Calculated properties

Calculations on AuCuMgSc (space group No. 216) with PBEsol yield a volumetric mass density of 8.10 g/cc and a density of states at the Fermi level of 0.55 per eV per atom. With HSE06, we obtain for Ag2HgSiTe4 (space group Pmn21) a calculated min. direct gap of 0.75 eV. With r²SCAN+U, we obtain for double perovskite Ca2FeO6W a mean free path at which the normalized cumulative κph reaches 0.5 at 300 K in r²SCAN+U BTE calculations of 20.8 nm and a Γ_4ph/Γ_total of heat-carrying phonons at 300 K (r2SCAN+U, BTE) of 5.6 %. Calculations on HNb2O3Ta (space group No. 123) with r2SCAN yield a B0 of 269 GPa. Calculations on Li2SnF6 (space group P-31m) with HSE06 yield a calculated Eg of 7.83 eV. With r2SCAN, we obtain for BaMgS3Zn (space group No. 31) a calculated Eg of 2.92 eV. Calculations on AgAsCuP3 (space group No. 14) with r²SCAN+rVV10 yield a cell volume per atom of 17.8 Å^3/atom. With PBEsol, with the gap widened to HSE06's, we obtain for SnSi (space group F-43m) (carriers: electrons) an electronic part of the relative permittivity after widening the bandgap to that of HSE06 of 15.1 and a static dielectric constant ε0 with a scissor correction to the HSE06 gap of 15.3. With r²SCAN+rVV10, we obtain for Sb2SeSr4 (space group No. 9) a G-modulus of 22 GPa and a Young modulus of 54 GPa. With r2SCAN, we obtain for MoTc2C2 (space group P-6m2) a volumetric mass density of 9.61 g/cc, an energy above the lowest-energy combination of other phases of 15 meV/atom, a cohesive energy Ec of 6.78 eV/atom and a density of states at the Fermi level of 0.30 per eV per atom. Calculations on BaMg4SnBi2 (space group R-3m) with HSE06 yield a calculated min. direct gap of 0.90 eV, a volumetric mass density of 5.16 g/cc and an energy above the lowest-energy combination of other phases of -1 meV/atom. With PBEsol, with the gap widened to HSE06's, we obtain for tungsten diselenide (WSe2) (space group No. 187) (carriers: electrons) an electronic part of the relative permittivity after widening the bandgap to that of HSE06 of 12.2 and a static dielectric constant ε0 with a scissor correction to the HSE06 gap of 12.5.